[r2SCAN] ZrC (Fm-3m, No. 225), cation-plane coherent twin interface on (111) (remark: rough): dilatation normal to the fault plane = 0.01 angstrom
[r²SCAN+rVV10] W(CO)6 adsorbed on bare monoclinic HfO2(-111), coverage 0.76 per nm², intact: E_def,surf = 1.67 eV, distortion energy of the adsorbate, E_dist,ads = 2.27 eV, adsorbate-surface interaction energy E_int at the adsorbed geometry = -5.46 eV, dispersion component of the adsorption energy from the nonlocal correlation functional = -0.66 eV
[HSE06] bixbyite In2O3, In monovacancy, charge +2, spin 3/2, on the In site with 6 O at a mean 2.19 Å, about C2 symmetry, nucleus: In with 6 O at 2.15 to 2.24 Å, 4.79 Å from the atom with the most spin (remark: a lower, rearranged state exists; the state is in doubt; the ground state is unsure; the sign means little, as η is near 1): quadrupolar coupling constant C_Q of ¹¹⁵In = -81.2 MHz, asymmetry parameter of the electric-field-gradient (EFG) tensor = 0.93
[LAK on r²SCAN geometries] amorphous ternary oxide containing indium and zinc in a mole ratio of 1 to 1, O atom (neighbours Zn at 2.05 Å (which has 4 O), In at 2.11 Å (4 O), Zn at 2.14 Å (5 O), Zn at 2.14 Å (5 O); 2.36 Å from the defect) at an O vacancy holding one H (charge -1; as H on metal; the missing O was bonded to 3 In and 1 Zn; nearest metals In at 1.7 Å, In at 2.3 Å, In at 2.5 Å, In at 2.5 Å and Zn at 3.5 Å) (remark: such values missed their lab check; a learned potential made the glass; it may ionize in a larger cell; metals trap two of the electrons, and in HSE06 such forms are almost never as stable as charge +1): NQCC C_Q for ¹⁷O = -3.12 MHz, EFG tensor asymmetry = 0.75
[PBEsol] NH2/NH-terminated β-Si3N4(0001) (6.0 NH2 nm⁻², 6.0 NH nm⁻²), band of the scissor of NH2 bonded to Si (3 modes per cell) at the reacting site after the step N-H* + Hf(NMe2)4 → N-Hf(NMe2)3* + HNMe2, in-plane cell area of 1.5 nm² (remark: such values missed their lab check in r2SCAN+rVV10; the product may have lower forms): harmonic band position averaged over modes with intensities as weights = 1466 cm-1
[HSE06-D3//r²SCAN+rVV10] ClF3/rutile SnO2(110), hydroxylated (terminal OH: 4.7 nm⁻², bridging OH: 4.7 nm⁻²), associative (non-dissociative) adsorption at 0.78 nm⁻² (remark: not checked against measurements; depends on the slab's thickness; a bond of the surface opens): adsorption energy, negative when adsorption is favourable = -0.70 eV
[r²SCAN+rVV10] AlN (wurtzite), Ca content 16.7% and Si content 16.7% of cation sites, (0001) film, in-plane biaxial strain +1%, a single quasi-random Al32Ca8Si8N48 configuration (remark: not checked against measurements): a-axis lattice parameter = 3.212 angstrom, unit-cell parameter c = 5.042 angstrom
[HSE06] SiO2/Si(001) (model 3), Si dangling bond (backed by three Si, a centre of the Pb family) near the interface, 0.9 Å from interface 1 on the Si side (remark: one site in one model; one charge is only metastable; this method failed its lab check): optical (vertical) transition level ε_opt(+1→0) above the valence band edge of Si = 0.28 eV, lattice relaxation energy following the vertical +1 → 0 transition = 0.29 eV, 1D configuration coordinate offset ΔQ, charge states +1/0 = 2.4 amu^½ Å
[scalar-relativistic r²SCAN] isolated neutral He–Mo diatomic system, lowest-energy spin-unrestricted solution found: N_α − N_β at R = 1.3 Å = 4, N_α − N_β at R = 1.4 Å = 6, N_α − N_β at R = 1.5 Å = 6, N_α − N_β at R = 1.6 Å = 6, N_α − N_β at R = 1.8 Å = 6, N_α − N_β at R = 2 Å = 6
[ωB97X-D3(BJ)] gaseous HfH(NMe2), name: (dimethylamido)hydridohafnium: Hf–H distance (center to ligand) = 1.860 angstrom, r(Hf-N) = 1.987 angstrom, angle H-Hf-N = 129 degrees
[detailed balance with unit sticking on rev-vdW-DF2] SiH2Br2 adsorbate on Mo3Si(110), Si-terminated (remark: this method missed its lab check on binding energies; some starts fell apart, so it may be short-lived): log₁₀ of the desorption rate coefficient in s⁻¹ at 200 °C = -0.4, log₁₀ of the desorption rate coefficient in s⁻¹ at 300 °C = 2.6, log₁₀ of the desorption rate coefficient in s⁻¹ at 400 °C = 4.7
[r²SCAN ΔSCF on r²SCAN+rVV10 geometries] pristine ruthenium (0001) substrate, C atom (in C9H9O3Ru; bonded to 2 H, C and Ru, and to Ru of the surface) of the adsorbed product of the step Ru(dmbd)(CO)3 → C9H9O3Ru* + H* (Ru(dmbd)(CO)3 dissociates at a C-H bond of one of the diene's methyls; dmbd = 2,3-dimethylbutadiene), coverage = 0.99/nm2 (remark: not checked against measurements; the product may have lower forms): core-level C 1s binding-energy shift (relative to C bonded to 2 H, C and Ru in gaseous Ru(dmbd)(CO)3, after adding the adsorbate-free surface's work function) = -0.69 eV, initial-state part of the C 1s shift (relative to C bonded to 2 H, C and Ru in gaseous Ru(dmbd)(CO)3, after adding the adsorbate-free surface's work function) = 1.57 eV, final-state (screening) part of the C 1s shift (relative to C bonded to 2 H, C and Ru in gaseous Ru(dmbd)(CO)3, after adding the adsorbate-free surface's work function) = -2.26 eV